Relaxed structures from a DFT study of Mo on Al's site near the interface of amorphous Al2O3 on monolayer MoS2

They can include metastable forms and reference structures, such as a clean host or a free molecule. Learned potentials proposed many of the starting structures, and made any amorphous part.

A periodic cell (Al59H8Mo17O94S32, charge +3), relaxed in HSE06+D3(BJ):
210
Lattice="12.6898 0 0 0 10.9897 0 0 0 19.6064" pbc="T T T"
S 3.743 1.9 1.607
S 6.923 1.896 1.624
S 10.078 1.899 1.649
S 2.135 4.639 1.639
S 5.329 4.641 1.618
S 8.502 4.643 1.633
S 0.557 7.386 1.625
S 3.747 7.372 1.615
S 6.916 7.387 1.637
S 10.075 7.396 1.645
S 2.155 10.127 1.625
S 5.341 10.13 1.617
S 8.499 10.137 1.647
S 0.53 1.911 1.696
S 11.669 4.648 1.652
S 11.627 10.127 1.662
Mo 2.16 0.984 3.149
Mo 5.327 0.979 3.147
Mo 3.755 9.205 3.144
Mo 8.492 0.98 3.182
Mo 11.655 0.966 3.189
Mo 0.562 3.742 3.208
Mo 3.741 3.726 3.155
Mo 6.911 3.726 3.165
Mo 10.08 3.737 3.186
Mo 2.155 6.477 3.162
Mo 5.325 6.464 3.166
Mo 8.496 6.468 3.177
Mo 11.667 6.484 3.178
Mo 0.55 9.213 3.164
Mo 6.913 9.222 3.176
Mo 10.07 9.218 3.2
S 2.161 10.123 4.64
S 0.573 1.878 4.708
S 3.743 1.891 4.674
S 6.895 1.896 4.704
S 10.087 1.903 4.713
S 5.322 4.632 4.697
S 8.483 4.639 4.716
S 2.172 4.654 4.708
S 11.66 4.675 4.719
S 0.575 7.391 4.705
S 3.743 7.387 4.697
S 6.906 7.385 4.71
S 10.076 7.383 4.721
S 5.318 10.142 4.693
S 8.483 10.142 4.73
S 11.671 10.125 4.726
H 2.413 10.746 6.544
H 8.218 7.441 6.907
H 9.009 0.749 7.04
H 3.859 2.141 7.4
O 2.122 2.66 7.351
O 11.993 3.229 7.382
O 2.463 10.909 7.505
O 9.388 1.326 7.707
O 4.79 2.059 7.729
O 11.664 6.69 7.69
O 8.499 7.1 7.766
O 12.419 0.642 7.941
O 6.768 4.569 7.918
O 3.983 4.85 7.911
O 9.912 4.786 7.876
O 1.021 5.38 7.872
O 0.83 8.911 7.897
O 10.604 9.227 7.93
Al 11.091 1.82 7.955
Al 1.45 1.272 8.087
Al 2.301 4.193 8.098
Mo 11.566 4.836 8.117
Al 0.854 7.128 8.245
Al 5.364 3.706 8.324
O 2.785 7.548 8.257
Al 10.183 7.62 8.292
Al 2.625 9.33 8.409
O 4.649 9.87 8.405
Al 12.12 9.878 8.352
O 5.679 7.11 8.505
Al 7.198 6.078 8.562
Al 5.253 0.561 8.68
Al 4.051 6.435 8.679
O 6.868 1.13 9.131
Al 5.708 8.713 9.259
Al 8.693 1.528 9.428
O 10.549 2.306 9.55
O 7.268 9.206 9.655
O 1.924 1.305 9.771
O 2.577 3.951 9.821
O 11.752 4.672 9.89
O 10.15 7.032 9.957
O 0.317 7.267 9.954
O 5.335 3.515 10.116
O 2.254 9.673 10.145
O 12.182 9.923 10.162
O 9.403 0.106 10.306
O 4.635 0.813 10.332
O 7.549 6.072 10.314
O 3.81 6.207 10.456
O 7.988 2.559 10.693
Al 6.192 1.924 10.804
Al 3.024 0.182 10.855
Al 2.031 2.693 10.89
Al 11.529 2.972 10.886
Al 4.014 4.455 10.939
O 4.917 8.579 10.855
Al 0.724 8.766 10.867
Al 8.151 10.005 10.877
Al 11.617 6.652 10.974
Al 11.001 10.865 11.061
Al 8.818 7.025 11.287
O 11.906 1.279 11.555
Al 3.58 7.612 11.578
O 0.494 3.22 11.655
O 9.039 8.731 11.703
Al 6.702 5.523 11.779
O 6.926 10.976 11.804
O 10.387 3.693 12.031
Al 5.552 9.855 11.974
O 2.29 1.284 12.145
O 3.057 3.561 12.14
O 1.879 7.969 12.055
Al 8.737 3.076 12.17
O 12.078 8.166 12.156
O 12.483 5.633 12.258
O 3.864 10.306 12.329
O 5.115 5.005 12.367
O 10.215 6.515 12.356
O 5.895 2.165 12.588
O 7.525 4.229 12.694
O 7.635 6.693 12.71
O 10.608 10.372 12.722
Al 0.535 1.428 12.859
Al 10.387 8.588 12.939
O 8.83 1.618 13.143
Al 0.855 4.313 13.065
Al 0.707 7.019 13.07
Al 10.845 5.024 13.16
O 4.119 7.218 13.235
O 6.217 8.952 13.306
O 1.956 5.635 13.516
Al 7.083 1.167 13.628
Al 3.113 2.582 13.631
Al 10.277 0.774 13.746
Al 5.982 3.685 13.727
Al 2.961 10.729 13.745
O 1.189 10.854 13.725
Al 3.756 5.569 13.85
O 1.351 2.788 14.015
O 11.882 1.481 14.135
Al 7.949 5.675 14.126
O 12.128 4.363 14.322
O 9.478 4.73 14.283
Al 4.892 8.373 14.288
O 4.188 3.82 14.429
O 9.404 8.358 14.475
O 3.627 1.155 14.569
O 12.487 7.081 14.625
O 6.842 2.523 14.801
O 6.384 5.178 14.77
Al 7.494 9.056 14.806
O 7.003 10.823 14.795
O 3.579 9.466 14.873
O 11.648 9.699 15.151
Al 0.229 10.845 15.184
O 9.716 0.37 15.305
Al 12.441 2.75 15.407
O 3.686 5.957 15.613
O 6.006 8.25 15.604
Al 12.546 5.596 15.813
O 8.23 6.451 15.782
Al 9.792 7.165 15.943
Al 9.726 4.299 16.012
Al 12.519 8.285 16.022
O 10.689 2.812 16.244
O 1.155 9.506 16.187
Al 10.091 9.799 16.178
O 0.487 1.247 16.264
Al 4.021 1.32 16.319
O 10.805 5.69 16.307
Al 4.151 4.353 16.373
O 8.284 9.51 16.441
O 0.531 4.049 16.498
Al 2.869 9.481 16.494
Al 6.888 2.642 16.582
O 3.191 2.834 16.641
Al 6.884 5.377 16.602
Al 9.764 1.375 16.739
O 0.912 6.833 16.748
Al 7.051 10.91 16.663
O 5.669 1.183 16.793
O 8.173 4.037 16.768
O 10.844 8.231 16.832
O 5.719 3.958 16.97
Al 2.661 6.575 16.955
O 2.975 0.129 17.186
O 8.068 1.367 17.173
Al 5.532 8.013 17.277
O 3.61 8.09 17.294
Al 1.895 3.664 17.515
O 10.517 0.009 17.589
Al 1.356 0.74 17.702
O 6.145 6.509 17.703
O 2.915 5.045 17.772
O 5.992 9.699 17.782
H 11.317 10.894 18.14
O 1.52 2.311 18.578
H 5.614 10.111 18.565
O 0.3 10.777 18.65
H 0.547 10.084 19.257
H 1.04 2.323 19.43

A periodic cell (Al59H8Mo17O94S32, charge +3), relaxed in HSE06+D3(BJ):
210
Lattice="12.6898 0 0 0 10.9897 0 0 0 19.6064" pbc="T T T"
S 0.477 1.862 1.634
S 3.682 1.86 1.56
S 6.856 1.856 1.563
S 10.017 1.853 1.575
S 2.086 4.603 1.575
S 5.268 4.603 1.561
S 8.437 4.603 1.562
S 11.613 4.608 1.566
S 3.69 7.34 1.561
S 0.504 7.355 1.559
S 6.851 7.35 1.575
S 10.012 7.36 1.571
S 2.101 10.092 1.581
S 5.276 10.092 1.568
S 8.435 10.094 1.581
S 11.575 10.09 1.595
Mo 2.1 0.947 3.105
Mo 5.266 0.941 3.097
Mo 8.431 0.94 3.112
Mo 11.593 0.929 3.124
Mo 0.504 3.704 3.128
Mo 3.682 3.689 3.103
Mo 6.851 3.686 3.103
Mo 10.024 3.695 3.105
Mo 2.095 6.44 3.099
Mo 5.267 6.426 3.109
Mo 8.436 6.429 3.106
Mo 11.609 6.444 3.097
Mo 0.491 9.176 3.108
Mo 3.694 9.168 3.1
Mo 6.854 9.181 3.119
Mo 10.012 9.18 3.131
S 0.502 1.853 4.65
S 3.687 1.856 4.627
S 6.843 1.858 4.643
S 10.02 1.866 4.641
S 2.103 4.619 4.645
S 5.267 4.595 4.642
S 8.436 4.598 4.645
S 11.605 4.633 4.626
S 0.506 7.346 4.642
S 3.681 7.344 4.643
S 6.852 7.342 4.65
S 10.021 7.341 4.646
S 2.097 10.085 4.601
S 5.263 10.103 4.643
S 8.429 10.104 4.664
S 11.606 10.09 4.66
H 2.351 10.746 6.544
H 8.37 7.011 6.819
H 8.985 0.671 7.029
H 3.912 2.123 7.344
O 2.14 2.706 7.321
O 11.34 3.431 7.295
O 2.435 10.963 7.489
O 9.361 1.223 7.715
O 4.817 2.055 7.732
O 11.294 6.163 7.739
O 10.776 9.023 7.74
O 8.55 6.934 7.765
O 12.364 0.641 7.86
O 0.948 8.891 7.893
Al 11.02 1.805 8.002
O 6.814 4.554 8.034
O 4.037 4.845 7.991
O 1.133 5.415 8.039
Al 1.37 1.354 8.088
Al 2.435 4.11 8.24
Mo 12.042 4.679 8.332
Al 10.169 7.554 8.313
Al 12.177 9.832 8.274
Al 5.413 3.667 8.406
Al 1.186 7.227 8.431
O 2.942 7.597 8.36
O 4.677 9.865 8.439
Al 2.748 9.446 8.471
O 5.755 7.124 8.594
Al 5.277 0.566 8.689
Al 7.234 6.068 8.676
Al 4.164 6.419 8.773
O 6.886 1.095 9.108
O 0.267 3.034 9.241
Al 8.663 1.461 9.447
Al 5.74 8.724 9.366
O 10.424 2.255 9.585
O 2.015 1.18 9.703
O 0.31 7.277 9.944
O 7.296 9.141 9.871
O 2.681 3.883 9.97
O 11.435 4.854 9.962
O 10.159 7.235 10.008
O 12.176 9.88 10.079
O 5.292 3.447 10.166
O 2.28 9.684 10.206
O 9.411 0.045 10.306
O 4.714 0.767 10.354
O 7.647 6.102 10.391
O 3.816 6.184 10.502
Al 1.62 2.66 10.572
O 7.951 2.518 10.703
Al 11.617 2.911 10.772
Al 3.069 0.292 10.899
Al 6.178 1.919 10.851
O 4.859 8.597 10.91
Al 0.727 8.799 10.9
Al 11.574 6.675 11.03
Al 11.068 10.919 10.975
Al 4.022 4.453 11.091
Al 8.215 9.982 11.057
O 12.17 1.241 11.353
Al 8.894 7.1 11.416
Al 3.551 7.581 11.614
O 0.457 3.274 11.792
Al 6.824 5.528 11.845
O 9.157 8.779 11.936
O 6.939 10.979 11.899
O 2.449 1.68 12.038
O 10.47 3.497 12.042
Al 5.528 9.883 12.017
Al 8.768 3.048 12.136
O 1.848 7.938 12.088
O 12.61 5.691 12.221
O 10.237 6.258 12.233
O 12.053 8.23 12.199
O 5.276 4.918 12.337
O 3.852 10.423 12.349
O 2.876 4.253 12.53
O 5.859 2.184 12.623
O 7.645 4.232 12.738
O 10.664 10.599 12.655
Al 0.606 1.588 12.815
O 7.703 6.721 12.803
Al 0.992 4.408 13.092
Al 10.887 4.884 13.125
O 8.78 1.637 13.163
Al 0.615 7.078 13.151
O 4.058 7.079 13.243
Al 10.582 8.912 13.204
O 6.144 8.912 13.322
Al 3.125 2.647 13.608
O 1.271 10.972 13.582
Al 10.27 0.92 13.735
Al 7.05 1.177 13.654
Al 6.017 3.732 13.755
Al 3.016 10.719 13.818
Al 3.506 5.487 13.912
O 1.684 5.814 14.03
O 11.918 1.525 14.053
O 1.394 2.816 14.083
Al 8.048 5.643 14.173
O 12.159 4.347 14.295
O 9.57 4.704 14.326
Al 4.873 8.218 14.304
O 4.246 3.809 14.496
O 3.634 1.185 14.574
O 12.244 7.118 14.619
O 9.425 8.465 14.573
O 6.844 2.53 14.828
O 6.487 5.174 14.822
Al 7.449 9.055 14.837
O 6.956 10.819 14.806
O 3.582 9.39 14.855
O 11.65 9.646 14.851
Al 0.205 10.872 15
O 9.749 0.367 15.261
Al 12.507 2.772 15.37
O 6.005 8.191 15.612
Al 12.642 5.598 15.701
O 3.761 5.955 15.652
O 8.348 6.452 15.812
Al 9.936 7.122 15.929
Al 12.528 8.297 15.969
O 1.131 9.546 16.03
Al 9.811 4.297 16.059
Al 10.017 9.764 16.097
O 0.464 1.205 16.177
O 10.74 2.781 16.231
Al 4.042 1.336 16.322
Al 4.222 4.354 16.412
O 10.912 5.665 16.367
O 0.58 4.057 16.476
Al 2.838 9.459 16.464
O 8.234 9.549 16.468
Al 6.935 2.667 16.602
Al 6.964 5.397 16.637
O 0.954 6.893 16.643
Al 9.799 1.355 16.72
O 3.246 2.848 16.7
Al 7.035 10.935 16.678
O 5.683 1.209 16.83
O 8.243 4.041 16.804
O 10.902 8.305 16.791
Al 2.675 6.571 16.94
O 5.786 3.984 17.031
O 2.966 0.115 17.129
O 8.104 1.368 17.161
Al 5.537 8.009 17.292
O 3.598 8.096 17.297
Al 1.917 3.671 17.517
O 10.548 10.946 17.507
Al 1.331 0.715 17.614
O 6.212 6.535 17.736
O 2.911 5.066 17.802
O 5.952 9.712 17.772
H 11.326 10.797 18.075
O 1.475 2.277 18.516
H 5.502 10.143 18.503
O 0.332 10.678 18.55
H 0.622 10.126 19.273
H 0.97 2.279 19.351

A periodic cell (Al59H8Mo17O94S32, charge +2, net moment 1 μB), relaxed in HSE06+D3(BJ):
210
Lattice="12.6898 0 0 0 10.9897 0 0 0 19.6064" pbc="T T T"
S 3.629 1.92 1.546
S 6.799 1.917 1.544
S 5.211 4.663 1.542
S 8.381 4.665 1.543
S 11.559 4.668 1.546
S 0.453 7.419 1.539
S 3.634 7.404 1.544
S 0.42 1.924 1.62
S 9.964 1.914 1.556
S 2.03 4.663 1.559
S 6.796 7.413 1.554
S 9.957 7.424 1.55
S 2.052 10.155 1.571
S 5.221 10.153 1.552
S 8.38 10.155 1.562
S 11.521 10.154 1.578
Mo 2.046 1.01 3.092
Mo 5.213 1.002 3.081
Mo 8.376 1.002 3.092
Mo 11.537 0.992 3.11
Mo 3.628 3.749 3.086
Mo 6.796 3.748 3.084
Mo 0.447 3.767 3.113
Mo 9.969 3.756 3.085
Mo 2.041 6.501 3.082
Mo 5.212 6.487 3.088
Mo 8.38 6.491 3.085
Mo 11.555 6.506 3.074
Mo 0.438 9.239 3.09
Mo 3.641 9.229 3.087
Mo 6.799 9.241 3.1
Mo 9.958 9.242 3.112
S 0.448 1.917 4.636
S 3.634 1.917 4.615
S 6.79 1.92 4.625
S 9.959 1.929 4.623
S 2.048 4.678 4.63
S 5.213 4.657 4.624
S 8.38 4.66 4.624
S 11.546 4.701 4.608
S 0.451 7.408 4.62
S 3.628 7.403 4.626
S 6.795 7.402 4.63
S 9.969 7.401 4.626
S 2.041 10.148 4.588
S 5.211 10.164 4.628
S 8.375 10.166 4.644
S 11.551 10.15 4.645
H 2.292 10.729 6.578
H 8.546 6.795 6.79
H 9.084 0.49 7.141
O 11.395 3.406 7.209
H 3.887 2.084 7.402
O 2.167 2.633 7.357
O 2.38 10.915 7.527
O 9.375 1.201 7.714
O 4.813 2.016 7.749
O 8.673 6.778 7.746
O 11.753 6.422 7.817
O 10.685 9.051 7.795
O 12.329 0.625 7.872
O 0.853 8.881 7.9
Al 11.025 1.835 8.007
O 6.831 4.505 8.002
O 4.064 4.802 8.002
O 1.232 5.324 8.027
Al 1.333 1.325 8.147
Al 2.474 4.055 8.251
Mo 12.144 4.584 8.315
Al 0.911 7.138 8.312
O 2.821 7.539 8.299
Al 10.31 7.465 8.292
Al 12.111 9.838 8.304
Al 5.431 3.632 8.415
O 4.656 9.835 8.424
Al 2.637 9.354 8.463
Al 7.239 6.034 8.626
O 5.723 7.075 8.565
Al 5.28 0.52 8.699
Al 4.085 6.411 8.739
O 6.89 1.091 9.119
O 0.258 2.9 9.272
Al 5.71 8.687 9.324
Al 8.681 1.484 9.448
O 10.392 2.331 9.564
O 1.999 1.117 9.751
O 7.275 9.151 9.756
O 2.703 3.817 9.987
O 11.577 4.838 10.014
O 10.177 7.141 9.989
O 0.354 7.246 9.995
O 12.174 9.872 10.113
O 5.315 3.425 10.177
O 2.284 9.623 10.222
O 9.426 0.062 10.319
O 7.638 6.058 10.35
O 4.719 0.727 10.367
O 3.801 6.169 10.491
Al 1.627 2.614 10.597
O 7.957 2.505 10.724
Al 11.616 2.956 10.76
Al 3.073 0.236 10.904
Al 6.193 1.884 10.855
O 4.876 8.566 10.902
Al 0.728 8.752 10.907
Al 11.618 6.554 10.964
Al 8.188 9.972 10.953
Al 11.064 10.886 11.026
Al 4.026 4.44 11.086
Al 8.902 7.032 11.338
O 12.09 1.251 11.419
Al 3.541 7.57 11.604
O 0.475 3.247 11.816
Al 6.831 5.482 11.815
O 9.1 8.735 11.814
O 6.944 10.952 11.853
O 10.474 3.536 12.046
Al 5.536 9.859 12
O 2.462 1.649 12.067
Al 8.798 3.023 12.149
O 1.854 7.93 12.134
O 12.06 8.203 12.204
O 5.285 4.891 12.332
O 12.605 5.667 12.279
O 10.262 6.319 12.273
O 3.858 10.38 12.358
O 2.88 4.253 12.544
O 5.883 2.152 12.633
O 7.657 4.203 12.738
O 10.67 10.479 12.704
Al 0.591 1.578 12.841
O 7.715 6.682 12.755
Al 10.472 8.738 13.026
Al 0.999 4.395 13.114
Al 10.911 4.902 13.136
O 8.827 1.592 13.154
Al 0.605 7.085 13.171
O 4.073 7.067 13.238
O 6.173 8.9 13.31
Al 3.129 2.634 13.614
O 1.28 10.963 13.621
Al 7.089 1.165 13.653
Al 6.035 3.714 13.75
Al 10.301 0.836 13.76
Al 3.028 10.705 13.826
Al 3.508 5.483 13.914
O 11.929 1.501 14.101
O 1.403 2.809 14.106
Al 8.063 5.635 14.148
O 1.681 5.803 14.068
O 12.167 4.341 14.326
O 9.584 4.699 14.324
Al 4.902 8.207 14.291
O 4.263 3.796 14.499
O 9.465 8.424 14.512
O 3.647 1.173 14.583
O 12.269 7.163 14.66
O 6.883 2.521 14.826
O 6.507 5.162 14.815
Al 7.49 9.039 14.824
O 6.988 10.803 14.796
O 3.63 9.389 14.868
O 11.68 9.742 15.098
Al 0.26 10.9 15.074
O 9.737 0.386 15.302
Al 12.524 2.783 15.398
O 6.04 8.176 15.599
Al 12.677 5.62 15.712
O 3.786 5.953 15.652
O 8.367 6.454 15.788
Al 9.961 7.129 15.903
Al 12.542 8.338 16.029
Al 9.841 4.303 16.054
O 1.206 9.549 16.085
Al 10.087 9.79 16.14
O 0.531 1.245 16.223
Al 4.073 1.335 16.321
O 10.769 2.792 16.269
Al 4.252 4.351 16.403
O 10.935 5.669 16.358
O 8.282 9.532 16.446
O 0.608 4.074 16.498
Al 2.906 9.461 16.484
Al 6.961 2.662 16.6
Al 6.999 5.394 16.621
Al 9.814 1.374 16.747
O 3.278 2.845 16.708
O 0.982 6.904 16.68
Al 7.079 10.926 16.663
O 5.714 1.198 16.817
O 8.272 4.039 16.801
O 10.889 8.277 16.842
Al 2.706 6.573 16.946
O 5.815 3.981 17.027
O 3.026 0.116 17.167
O 8.116 1.369 17.186
Al 5.584 7.999 17.281
O 3.654 8.087 17.311
Al 1.952 3.676 17.522
Al 1.393 0.726 17.647
O 10.537 10.978 17.58
O 6.26 6.528 17.734
O 2.951 5.067 17.807
O 6.002 9.704 17.762
H 11.35 10.852 18.104
O 1.539 2.291 18.549
H 5.531 10.147 18.472
O 0.351 10.723 18.578
H 0.625 10.105 19.251
H 0.988 2.306 19.353

A periodic cell (Al59H8Mo17O94S32, charge +1, net moment 2 μB), relaxed in HSE06+D3(BJ):
210
Lattice="12.6898 0 0 0 10.9897 0 0 0 19.6064" pbc="T T T"
S 3.65 1.831 1.543
S 6.819 1.829 1.545
S 5.234 4.574 1.543
S 8.403 4.575 1.546
S 11.579 4.579 1.546
S 0.474 7.328 1.534
S 3.656 7.314 1.542
S 9.977 7.334 1.548
S 5.24 10.065 1.55
S 0.442 1.837 1.616
S 9.985 1.828 1.556
S 2.051 4.574 1.558
S 6.817 7.322 1.554
S 2.073 10.065 1.563
S 8.4 10.068 1.558
S 11.541 10.068 1.572
Mo 2.066 0.919 3.086
Mo 5.233 0.913 3.081
Mo 8.397 0.914 3.09
Mo 11.558 0.905 3.108
Mo 0.467 3.679 3.112
Mo 3.649 3.659 3.084
Mo 6.817 3.658 3.087
Mo 9.991 3.668 3.088
Mo 2.062 6.413 3.079
Mo 5.232 6.398 3.088
Mo 8.402 6.402 3.086
Mo 11.577 6.418 3.071
Mo 3.661 9.141 3.084
Mo 0.458 9.151 3.082
Mo 6.819 9.153 3.097
Mo 9.979 9.154 3.107
S 0.471 1.829 4.635
S 3.654 1.826 4.613
S 6.811 1.829 4.627
S 9.979 1.839 4.623
S 2.069 4.59 4.626
S 5.232 4.567 4.625
S 8.402 4.571 4.628
S 11.569 4.616 4.611
S 0.472 7.323 4.616
S 3.647 7.315 4.625
S 6.816 7.315 4.63
S 9.992 7.315 4.623
S 2.057 10.057 4.584
S 5.231 10.073 4.627
S 8.396 10.077 4.641
S 11.573 10.061 4.64
H 2.097 10.711 6.594
H 8.472 6.897 6.808
O 11.347 3.295 7.139
H 9.071 0.411 7.204
H 3.236 2.271 7.337
O 2.282 2.628 7.375
O 2.272 10.945 7.516
O 9.34 1.177 7.713
O 4.778 2.082 7.775
O 11.774 6.511 7.755
O 8.635 6.849 7.756
O 10.619 9.084 7.76
O 12.3 0.586 7.863
O 0.814 8.882 7.895
Al 11.002 1.807 7.973
O 6.797 4.564 8.031
O 4.063 4.863 8.006
O 1.272 5.366 7.957
Al 1.254 1.348 8.225
Mo 12.163 4.579 8.199
Al 2.484 4.136 8.301
Al 0.855 7.14 8.303
Al 10.327 7.473 8.258
O 2.818 7.595 8.325
Al 12.065 9.823 8.292
Al 5.41 3.616 8.392
O 4.617 9.929 8.407
Al 2.57 9.397 8.482
O 5.732 7.172 8.579
Al 5.249 0.647 8.671
Al 7.221 6.08 8.653
Al 4.087 6.466 8.749
O 6.905 1.092 9.154
O 0.368 2.808 9.16
Al 5.584 8.767 9.353
Al 8.67 1.472 9.451
O 10.443 2.225 9.587
O 2.138 1.14 9.722
O 2.717 3.843 10.007
O 11.564 4.735 9.983
O 0.312 7.233 10.008
O 10.174 7.16 9.959
O 12.107 9.855 10.094
O 5.325 3.446 10.186
O 2.192 9.671 10.236
O 9.39 0.041 10.306
O 6.925 9.352 10.257
O 4.804 0.669 10.423
O 7.632 6.173 10.372
O 3.797 6.158 10.487
Al 1.674 2.6 10.581
O 7.988 2.547 10.716
Al 11.661 2.972 10.714
Al 11.585 6.377 10.842
Al 3.117 0.215 10.911
Al 6.213 1.929 10.863
O 4.676 8.576 10.852
Al 0.662 8.753 10.928
Al 11.065 10.969 10.963
Al 4.066 4.457 11.089
Al 8.223 10.063 11.175
O 12.211 1.247 11.356
Al 8.966 7.09 11.375
Al 3.481 7.537 11.603
O 0.522 3.265 11.78
Al 6.853 5.575 11.837
Al 5.626 9.898 11.781
O 9.189 8.779 11.889
O 7.013 0.13 12.027
O 2.506 1.662 12.065
Al 8.813 3.076 12.139
O 10.528 3.457 12.071
O 1.822 7.9 12.119
O 10.273 6.195 12.168
O 5.312 4.96 12.338
O 12.608 5.667 12.262
O 12.097 8.325 12.316
O 3.92 10.392 12.352
O 5.836 2.252 12.629
O 2.908 4.29 12.553
O 10.618 10.651 12.649
O 7.685 4.269 12.729
Al 0.639 1.593 12.808
O 7.769 6.743 12.795
Al 1.028 4.409 13.088
Al 10.942 4.869 13.114
Al 0.555 7.1 13.149
O 8.801 1.712 13.22
O 4.055 7.097 13.245
O 6.203 8.961 13.192
Al 10.603 8.95 13.157
Al 7.046 1.196 13.626
Al 3.174 2.663 13.594
O 1.315 10.987 13.6
Al 10.29 0.974 13.741
Al 6.042 3.764 13.738
Al 3.071 10.757 13.785
Al 3.499 5.52 13.931
O 11.962 1.519 14.069
O 1.438 2.822 14.088
Al 8.1 5.648 14.146
O 1.661 5.818 14.079
Al 4.915 8.318 14.17
O 12.19 4.325 14.315
O 9.625 4.717 14.324
O 4.277 3.836 14.507
O 9.468 8.496 14.538
O 3.677 1.21 14.58
O 12.209 7.108 14.659
O 6.842 2.546 14.826
O 6.539 5.189 14.817
Al 7.48 9.084 14.772
O 3.628 9.434 14.839
O 6.962 10.839 14.802
O 11.681 9.679 14.893
Al 0.239 10.896 14.999
O 9.777 0.38 15.258
Al 12.559 2.78 15.37
O 6.027 8.203 15.504
Al 0.012 5.597 15.689
O 3.769 5.945 15.676
O 8.422 6.459 15.786
Al 10.027 7.107 15.866
Al 12.551 8.316 15.977
Al 9.862 4.302 16.054
O 1.165 9.559 16.052
Al 10.044 9.762 16.068
O 0.508 1.219 16.19
O 10.778 2.779 16.242
Al 4.082 1.349 16.317
Al 4.275 4.356 16.386
O 10.969 5.649 16.39
Al 2.879 9.471 16.432
O 8.256 9.556 16.432
O 0.631 4.059 16.489
Al 6.968 2.682 16.59
Al 7.024 5.417 16.606
O 0.986 6.913 16.65
Al 7.068 10.946 16.645
Al 9.829 1.356 16.714
O 3.299 2.863 16.724
O 5.715 1.226 16.847
O 8.288 4.049 16.796
O 10.92 8.305 16.791
O 5.834 4.01 17.036
Al 2.702 6.578 16.955
O 3.012 0.12 17.133
O 8.133 1.379 17.155
Al 5.568 8.021 17.188
O 3.637 8.11 17.272
Al 1.966 3.686 17.532
O 10.558 10.946 17.516
Al 1.376 0.717 17.612
O 6.268 6.575 17.681
O 5.972 9.717 17.706
O 2.927 5.091 17.85
H 11.346 10.802 18.068
H 5.451 10.161 18.379
O 1.529 2.279 18.525
O 0.363 10.715 18.576
H 0.664 10.088 19.229
H 0.99 2.278 19.336
